Computed values

organosilicate glass (SiCOH) with 25% of the bridging O atoms replaced by CH2 (Si32C16O48H32 supercell), one NH3 molecule, energetically preferred site in one glass model, centered 2.22 Å from the nearest atom of the unperturbed network, closest approach H–H at 2.28 Å; rev-vdW-DF2 on r2SCAN+rVV10 geometries (remark: not checked against measurements; the glass is a bond-switching model); insertion energy (from the gas phase, negative when bound): -0.44 eV
amorphous SiO2, one CO2 molecule, at one cell's lowest site, centred 2.98 Å from the nearest atom of the undisturbed glass, closest contact O to O 2.85 Å; PBE0-D3(BJ) on r2SCAN+rVV10 geometries (remark: not checked against measurements; a learned potential made the glass); insertion energy (from the gas phase, negative when bound): -0.35 eV
hydrogenated amorphous Si network (H12Si108) in which 10% of the atoms are H, one H2 molecule, energetically preferred site in one glass model, centered 2.29 Å from the nearest atom of the unperturbed network, closest approach H–H at 2.27 Å; rev-vdW-DF2 on r2SCAN+rVV10 geometries (remark: not checked against measurements; a learned potential made the glass); insertion energy (from the gas phase, negative when bound): -0.01 eV
amorphous Y2Si2O7 with one added Na atom, q = +1, EF = Eg/2 above the VBM, average of the lowest-energy sites of all cells; DD-PBE0 on r2SCAN geometries (remark: not checked against measurements; a learned potential made the glass; the glass settled further in some cells); solution energy relative to a free Na atom: -3.27 eV
amorphous Al2O3 with one added Pb atom, charge state 0, averaged over the lowest-energy site in each cell; PBEsol on r2SCAN geometries (remark: not checked against measurements; a learned potential made the glass; charge or spin leaves the guest in some cells); heat of solution relative to bulk Pb: 3.03 eV; solution energy relative to a free Pb atom: -0.31 eV
tungsten disilicide (WSi2) (#139), Au_Si defect; RPBE on r2SCAN geometries (remark: not checked against measurements; may not be converged with the cell's size); E_sol(Au), μ_Au = E_bulk(Au), μ_Si = E_bulk(Si): 2.40 eV
iridium (Ir) (#225), O bound to a monovacancy, vacancy creation plus O insertion beside 3 Ir, H2O dissociating to supply O and give off H2; RPBE on rescaled r2SCAN geometries (remark: not checked against measurements); solution energy E_sol excluding zero-point energy: 4.45 eV; energy of solution corrected for zero-point vibrations using r2SCAN frequencies: 4.25 eV
single Cu impurity atom in glassy SiO2 with 1 OH group to 6 Si, charge state 0, averaged over the lowest-energy site in each cell; HSE06 on r2SCAN geometries (remark: not checked against measurements; the glass is a bond-switching model); solution energy relative to a free Cu atom: -0.46 eV
phosphosilicate glass (P/Si molar ratio 0.125, simulated as Si32P4O74), one N2 molecule, most stable site in a single supercell, center 3.13 Å from the nearest unperturbed host atom, shortest guest–host distance d(N–O) = 3.08 Å; PBE0-D3(BJ) on r2SCAN+rVV10 geometries (remark: not checked against measurements; the glass is a bond-switching model); insertion energy (from the gas phase, negative when bound): -0.26 eV
dititanium nitride (Ti2N) (#136), one C atom captured by the Ti monovacancy, C adjacent to 6 Ti and 1 N, including the cost of creating the vacancy, diamond as C source, elemental reservoir for the removed Ti; PBEsol on rescaled r2SCAN geometries (remark: not checked against measurements); solution energy E_sol excluding zero-point energy: 3.42 eV
HfO2 in non-crystalline form, one Ar atom, most stable site in a single supercell, center 2.48 Å from the nearest unperturbed host atom, shortest guest–host distance d(Ar–O) = 2.66 Å; PBE0-D3(BJ) on r2SCAN+rVV10 geometries (remark: not checked against measurements; a learned potential made the glass); insertion energy (from the gas phase, negative when bound): 0.83 eV
extra Ru atom in amorphous sp²-bonded BN, q = +2, EF = Eg/2 above the VBM, average of the lowest-energy sites of all cells; DD-PBE0 on r2SCAN geometries (remark: not checked against measurements; the glass is a bond-switching model; the glass settled further in some cells); solution energy relative to a free Ru atom: -2.20 eV
amorphous Zr2Al2O7 with one added Cu atom, q = +2, EF = Eg/2 above the VBM, average of the lowest-energy sites of all cells; HSE06 on r2SCAN geometries (remark: not checked against measurements; a learned potential made the glass; the glass settled further in some cells); solution energy relative to a free Cu atom: -2.28 eV
non-crystalline SiOCN with 11 atom % H (represented by Si40O40N18C10H14), one Ne atom, most stable site in a single supercell, center 2.65 Å from the nearest unperturbed host atom, shortest guest–host distance d(Ne–H) = 2.65 Å; rev-vdW-DF2 on r2SCAN+rVV10 geometries (remark: not checked against measurements; the glass is a bond-switching model); insertion energy (from the gas phase, negative when bound): -0.10 eV
tantalum carbide (TaC) (#225), Zn_C defect; PBEsol on r2SCAN geometries (remark: not checked against measurements); defect formation energy of dissolved Zn, carbon chemical potential from diamond, Zn from its bulk: 4.01 eV
AlIr (#221), one N atom captured by the Ir monovacancy, N coordination: 4 Al + 1 Ir, incl. E_f of the Ir vacancy, μ_N from N2(g), μ_Ir from elemental Ir; r²SCAN (remark: not checked against measurements; the real crystal is probably full of vacancies, unlike this ideal one); solution energy E_sol excluding zero-point energy: 1.52 eV; ZPE-corrected solution energy: 1.55 eV
titanium disilicide (TiSi2) (#70), one Cl atom captured by the Si monovacancy, Cl coordination: 5 Ti + 9 Si, incl. E_f of the Si vacancy, μ_Cl from Cl2(g), μ_Si from elemental Si; r2SCAN+rVV10 on rescaled r2SCAN geometries (remark: not checked against measurements); solution energy E_sol excluding zero-point energy: 0.88 eV; energy of solution corrected for zero-point vibrations using r2SCAN frequencies: 0.91 eV
amorphous Al2O3 with one added La atom, q = +1, EF = Eg/2 above the VBM, average of the lowest-energy sites of all cells; HSE06 on r2SCAN geometries (remark: not checked against measurements; a learned potential made the glass; charge or spin leaves the guest in some cells); solution energy relative to a free La atom: -5.10 eV
nickel monosilicide (NiSi) (#62), one B atom captured by the Ni monovacancy, 4 Si and 1 Ni around B, counting Ni vacancy formation relative to pure Ni, B chemical potential set by its α-rhombohedral phase; r2SCAN+rVV10 on rescaled r2SCAN geometries (remark: not checked against measurements); solution energy E_sol excluding zero-point energy: 3.07 eV
a-SiC:H with 42 at.% H (modeled as Si40C44H60), one Ne atom, most stable site in a single supercell, center 2.93 Å from the nearest unperturbed host atom, shortest guest–host distance d(Ne–H) = 2.93 Å; r2SCAN+rVV10 (remark: not checked against measurements; the glass is a bond-switching model); insertion energy (from the gas phase, negative when bound): -0.14 eV; zero-point vibrational energy (ZPVE) correction to the solution energy: 0.01 eV
amorphous Zn2SiO4 with one added Al atom, q = +1, EF = Eg/2 above the VBM, average of the lowest-energy sites of all cells; DD-PBE0 on r2SCAN geometries (remark: not checked against measurements; a learned potential made the glass); solution energy relative to a free Al atom: -7.40 eV
tantalum (Ta) (#229), O bound to a monovacancy, O adjacent to 5 Ta, relative to the vacancy-free host and O2 gas; r²SCAN (remark: not checked against measurements); solution energy E_sol excluding zero-point energy: -1.97 eV; ZPE-corrected solution energy: -1.94 eV
amorphous silicon oxycarbide with 9% C and no H (modelled as Si42C10O64), one Ar atom, at one cell's lowest site, centred 3.33 Å from the nearest atom of the undisturbed glass, closest contact Ar to O 3.33 Å; PBE0-D3(BJ) on r2SCAN+rVV10 geometries (remark: not checked against measurements; the glass is a bond-switching model); insertion energy (from the gas phase, negative when bound): -0.24 eV
amorphous SiO2 with one added Fe atom, charge state 0, averaged over the lowest-energy site in each cell; PBEsol on r2SCAN geometries (remark: not checked against measurements; a learned potential made the glass); heat of solution relative to bulk Fe: 3.93 eV; solution energy relative to a free Fe atom: -1.73 eV